Calculated properties

compound & space group & system & functional & remark & minimum stable charge [e] \\
\hline
monoclinic hafnium oxide & P2$_1$/c & W-for-Hf substitution neighboring a vacancy on the Hf sublattice & HSE06 & W_Hf–v_Hf(-4) may not be converged; W_Hf–v_Hf can rearrange into a lower defect; shallow levels aren't counted & -4 \\
low quartz (silica) & - & Hf-for-Si substitution neighboring interstitial Li & HSE06 & the host may rearrange around Hf_Si–Li_i(-1); shallow levels aren't counted & -1 \\
monoclinic ZrO2 & P21/c & Ti on Zr's site & HSE06 & shallow levels aren't counted & -2 \\
monoclinic HfZrO$_4$ (HZO) & Pc & Si-for-Hf substitution neighboring a Si-for-Hf substitution, alloy with ordered site occupancy & HSE06 & some electrons of Si_Hf–Si_Hf(-2) may be the host's own; shallow levels aren't counted & -2 \\